Calculations on Mg8As4BrCl3 (#166) with PBE+D3 (remark: doubtful: the cell and its end members may not have kept one structure) yield an energy of mixing from Mg2AsBr and Mg2AsCl in the R-3m structure of 2.694 meV/atom.